LAK on r²SCAN geometries run on a-In-Zn-O (cation ratio In:Zn = 2:1), O atom (bonded to 3 In and 1 Zn; 2.73 Å from the defect) at an O vacancy holding one H (charge -1; as H on metal; the missing O was bonded to 3 In; nearest metals In at 1.8 Å, In at 2.1 Å, In at 2.7 Å, In at 3.5 Å and In at 3.6 Å) (remark: such values missed their lab check; a learned potential made the glass; it may ionize in a larger cell; metals trap two of the electrons, and in HSE06 such forms are almost never as stable as charge +1) finished: quadrupole coupling C_Q of ¹⁷O = -1.91 MHz
transition-state theory on PBEsol with r²SCAN+rVV10's prefactor run on individual Bi atom on an uncovered GaAs(110) substrate (remark: the same calculation in r2SCAN+rVV10 missed its lab check on barriers) finished: rate per path of hopping in the second easiest direction (25 °C) = 1.7e-07 s⁻¹, rate per path of hopping in the second easiest direction (100 °C) = 0.0012 s⁻¹, rate per path of hopping in the second easiest direction (250 °C) = 30 s⁻¹, rate per path of hopping in the second easiest direction (400 °C) = 8100 s⁻¹
HSE06-D3(BJ) on r²SCAN+rVV10 geometries run on one Br atom on free-standing monolayer 1H-MoS2 with one S vacancy in the upper face, where it lands from below finished: net spin moment = 1 μB, theoretical gap between the filled and empty levels at Γ (in a periodic sheet of 80 atoms) = 1.34 eV
LAK on r²SCAN geometries run on a-Ga-Zn-O (cation ratio Ga:Zn = 1:5), Zn atom (bonded to 4 O; 3.60 Å from the defect) at an O vacancy holding one H (charge +1; as H on metal; the missing O was bonded to 1 Ga and 2 Zn; nearest metals Ga at 1.8 Å, Zn at 1.9 Å, Zn at 2.4 Å, Zn at 3.3 Å and Zn at 3.6 Å) (remark: such values missed their lab check; a learned potential made the glass) finished: quadrupole coupling C_Q of ⁶⁷Zn = 17.2 MHz